DFT results

clean Cu(111), N atom (bonded to H, N and C, and to Cu of the surface) of intact adsorbed MeNHNH2, areal coverage of 1.14 per square nanometer / r2SCAN on r2SCAN+rVV10 geometries / initial-state Bader charge of N (no core hole) -0.80 e / atoms-in-molecules (AIM) charge on N with the core vacancy present and its charge counted -0.93 e / Bader electron gain ΔN of the adsorbate in response to core ionization (overestimates the transferred charge) 0.53